Simulation summary

The reaction Ru(chd)(CO)3 → Ru(CO)3* + chd* (Ru(chd)(CO)3 = tricarbonyl(1,3-cyclohexadiene)ruthenium) at a full inhibitor layer of acetylacetone (enol) (bound by Hacac → C5H7O2* + ½ H2; 2.7 per nm²), less one molecule per cell, on bare (111) face of copper (1.48 nm² supercell) was studied in r2SCAN+rVV10 (remark: the inhibitors move aside, over an unknown barrier), where its reacting Ru-C distance at the transition state (shortest of 4) equals 3.02 Å, its reacting Ru-C distance at the transition state (longest of 4) equals 4.98 Å, its reacting Ru-Cu distance at the transition state equals 2.52 Å and its reacting C-Cu distance at the transition state equals 3.67 Å.
Within transition-state theory on r2SCAN+rVV10, the reaction [C4H9S]* + CCTBA → [C4H9S]Co2(CO)5(C6H10)* + CO (CCTBA = dicobalt hexacarbonyl tert-butylacetylene) at a full inhibitor layer of butanethiol (bound by BuSH → C4H9S* + ½ H2; 5.6 per nm²) on clean TiN(100) (cell footprint 1.78 nm², gas pressure set to 10 Pa) (remark: not checked against measurements; from a constrained structure, not a true saddle; the reference layer relaxed to a lower form; with estimated vibrations) is found to have a log10 of the reaction probability per collision (250 °C) of -61.5.
Bis(ethylcyclopentadienyl)ruthenium adsorbed on a full inhibitor layer of aniline (bound by aniline → aniline*; 3.3 per nm²) on amorphous HfO2 bearing 6.7 fluorine atoms per square nanometer (1.19 nm² supercell) was studied in transition-state theory on HSE06-D3(BJ)//r2SCAN+rVV10 (remark: not checked against measurements; one patch of a glass that a learned potential made; the slab has a lower form; with estimated vibrations), where its Arrhenius activation energy of molecular desorption (250 °C) equals 0.78 eV, its log10 of the rate constant of molecular desorption in s⁻¹ (150 °C) equals 8.9, its log10 of the rate constant of molecular desorption in s⁻¹ (250 °C) equals 10.7 and its log10 of the rate constant of molecular desorption in s⁻¹ (350 °C) equals 11.9.
Within transition-state theory on r2SCAN+rVV10, the reaction Hf(NMe2)4 → C8H23HfN4* + H* (by C-H scission; Hf(NMe2)4 = tetrakis(dimethylamido)hafnium) at a full inhibitor layer of diethyl disulfide (bound by Et2S2 → 2 C2H5S*; 2.5 per nm²) on bare (0001) face of ruthenium (cell footprint 1.57 nm², gas pressure set to 10 Pa) (remark: not checked against measurements; assumes that the H is carried off; the inhibitors move aside, over an unknown barrier; with estimated vibrations) is found to have a log10 of the net rate per site in s⁻¹, ignoring competing reactions (150 °C) of -11.4, a log10 of the net rate per site in s⁻¹, ignoring competing reactions (250 °C) of -10.5 and a log10 of the net rate per site in s⁻¹, ignoring competing reactions (350 °C) of -9.9.
Bis(1-dimethylamino-2-propoxo)copper adsorbed on a full inhibitor layer of (dimethylamino)trimethylsilane (bound by SiMe3(NMe2) + H* → SiC3H9* + C2H7N; 0.7 per nm²) on methylated amorphous SiO2 with 2.8 × 10¹⁴ Si-CH3/cm² and 1.4 × 10¹⁴ OH/cm² (SiOCH model) (1.45 nm² supercell) was studied in r2SCAN+rVV10 (remark: one patch of a glass that a learned potential made; the slab may have a lower form), where its shortest distance from the molecule's Cu to the surface's H equals 2.62 Å, its height of the precursor's Cu above the undisturbed layer's top heavy atom equals 0.2 Å and its net Bader charge of the adsorbed molecule equals 0.03 e.
The reaction MoO2(acac)2 → MoO(acac)2* + O* (MoO2(acac)2 = bis(acetylacetonato)dioxomolybdenum) at a full inhibitor layer of acetic acid (bound by AcOH → C2H3O2* + ½ H2; 7.4 per nm²), less one molecule per cell, on bare W(110) (1.48 nm² cell, gas at 10 Pa) was studied in transition-state theory on r2SCAN+rVV10 (remark: not checked against measurements; from a constrained structure, not a true saddle; its electronic state is in doubt; the inhibitors move aside, over an unknown barrier; with estimated vibrations), where its Arrhenius activation energy of the reaction from the adsorbed state (250 °C) equals 1.09 eV, its log10 of the prefactor of the reaction from the adsorbed state in s⁻¹ (250 °C) equals 9.1, its log10 of the rate constant of the reaction from the adsorbed state in s⁻¹ (250 °C) equals -1.4, its log10 of the reverse rate constant in s⁻¹ (250 °C) equals -2.1 and its log10 of the forward rate per site in s⁻¹, ignoring the reverse reaction (250 °C) equals -9.4.